Computed values

Formula & Symmetry & Method & V/N [Å³/atom] \\
\hline
Rb$_2$TlHgCl$_5$ & #63 & r2SCAN+rVV10 & 29.7 \\